Sm2BiO2 [I4/mmm], (1 0 1) surface, 11.3 Å film
functional: DFT-PBEsol
mean distance to the nearest neighbour: 2.431 Å
distance between the film's outermost nuclei: 10.05 Å
shortest distance between two atoms: 2.154 Å

Ta4Nb2C3 [P3m1], neutral Nb vacancy (site 2 of 2), 36-atom cell
functional: DFT-PBEsol
density of states within about 0.4 eV of the Fermi level: 0.415 states/eV per atom

AuAg [Pmma], (1 0 0) surface, 11.9 Å film
functional: DFT-r2SCAN
work function: 4.78 eV

SrSnO3 [C222_1]
functional: DFT-HSE06
lattice constant a: 5.777 Å
lattice constant b: 10.03 Å
lattice constant c: 9.755 Å